Calculated properties

r²SCAN ΔSCF on r²SCAN+rVV10 geometries predicts that a C atom (in C2H6Al; bonded to 3 H and Al) of the adsorbed product of the step AlMe3 → AlMe2* + Me* on bare Cu(110) surface (surface coverage 0.93 nm⁻²) (remark: its lab check passed, but had no case like this; the product may have lower forms) has a C 1s binding energy (referenced to the Fermi level, calibrated to one measured line) of 283.36 eV. r²SCAN+rVV10 predicts that the etch reaction Fe(s) + 2 HCl(g) + 2 pyridine(g) → FeCl2(py)2(g) + H2(g) (py = pyridine) of bulk Fe (Im-3m) has an overall reaction energy per removed atom of -2.05 eV. ωB97M-V//r²SCAN+rVV10 predicts that SiMe3(NMe2) adsorbed on β-Si3N4(0001) with 6.0 Cl and 6.0 NH per nm² (coverage 0.67 per nm², intact) (remark: not checked against measurements) has an adsorption energy E_ads (negative = exothermic) of -0.47 eV. DD-PBE0 on HSE06 geometries predicts that a pair made of Ga on the Ge site and Al on the Ge site in rutile GeO2 (No. 136) (charge 0, spin 1, about Cs symmetry, nucleus: O with 2 Ge at 1.85 to 1.89 Å and 1 Al at 1.89 Å, 2.68 Å from the atom with the most spin, mean of 2 alike) has an isotropic hyperfine parameter a for ¹⁷O of -1.83 MHz, a ¹⁷O anisotropic hfi parameter (A∥ − a)/2 of -2.53 MHz, a ¹⁷O NQCC of 6.04 MHz and a Voronoi spin population of the atom of 0.034 electrons. HSE06 predicts that Pd on the Al site in alpha-Al2O3 (charge -1, spin 1, about C3 symmetry, nucleus: Al with 6 O at 1.84 to 2.01 Å, 2.8 Å from the atom with the most spin, mean of 3 alike) (remark: the isotropic part lacks core polarization) has an isotropic ²⁷Al HFCC of -2.81 MHz and a ²⁷Al anisotropic hyperfine constant b (A∥ = a + 2b) of 0.67 MHz. rev-vdW-DF2 gives the reaction BH3* → BH2* + H* on Rh(211) precovered with 1.7 hfac per nm² (1.78 nm² cell, hfac: hexafluoroacetylacetonate) (remark: not checked against measurements; the layer has a lower arrangement that the search missed; the search may have missed a lower arrangement of the layer) a surface reaction energy ΔE, each adsorbate in its own cell of -0.34 eV. PBEsol on r²SCAN geometries gives one impact of a neutral 25 eV Ar atom on chlorinated monoclinic HfO2(-111), with 2.3 terminal Cl and 6.9 bridging Cl per nm² (incident along the normal, aimed at a point 0.1 Å from the middle of the widest gap between the top atoms, on a line that passes 0.14 Å from O 0.6 Å below the top and 1.89 Å from Hf 0.1 Å below the top, slab at 0 K, at the moment of the greatest force on the projectile) (remark: not checked against measurements; one trajectory, not a mean) a potential energy V (zero for the slab at rest with the projectile far away) of 11.47 eV. PBEsol on r²SCAN geometries predicts that solute Sb atoms in Os (No. 194) (remark: the same calculation in r2SCAN missed its lab check on differences between solutes) has an equilibrium E_a for diffusion via vacancies, from the ground-state site of 6.01 eV. HSE06 on r²SCAN geometries gives MgZnO2 (Pmc21) with H on 3.12% of the O sites (1.3×10²¹ cm⁻³) (ordered alloy, periodic array of neutral dopants, site beside 2 Mg and 2 Zn, at the undoped r2SCAN lattice, site symmetry m, no spin-orbit coupling) (remark: not checked against measurements; another form is close in energy, and other methods may prefer it) a Fermi-surface band velocity as a fraction of the undoped band's, corrected for folding by the dopant superlattice of 0.82, a spectral weight of the unfolded band at the Fermi surface of 78 %, a contribution of hydrogen orbitals to the band on the Fermi surface (FS) of 0.9 % and a pre-doping band weight on the replaced atom at E_F of 2.0 %. r2SCAN predicts that a pair made of H at an interstitial site and a N-on-B antisite in h-BN (at the measured lattice, charge 0, Cs symmetry, local vibrational mode: the only one, mainly a stretch of N-H) has a kinetic energy distribution (KED) fraction for the H atom in the defect of 0.93, a squared amplitude of the normalised mass-weighted eigenvector on one N atom at a distance of 1.00 Å from the defect H of 0.07 and a tilt of the defect H atom's oscillation direction away from the c-axis of 73 °. HSE06 gives a silicon monovacancy near the interface of Si3N4 with the (001) face of silicon (distance from interface 1 into the Si: 3.8 Å) (remark: one site in one model; the defect moves or rebonds away from this site; includes a wider rearrangement of the stack; the carrier is trapped on other atoms nearby; this method missed its lab check) a trap energy E_T − E_V for the +2/0 transition, referenced to the Si valence band of 0.11 eV. binary-encounter-Bethe (BEB) theory on G0W0 levels//ωB97X-D3(BJ) gives gaseous SiF4(py) (name: tetrafluoro(pyridine)silicon) (remark: this method missed its lab check) a σ_max (total electron-impact ionization) of 18.9 Å².